- RbBiO3 (Pm-3m): r2SCAN meta-GGA volume 15.3 Å3/atom
- NaO$_{3}$RbTi (#63): HSE06 hybrid DFT calculated lowest direct bandgap 5.41 eV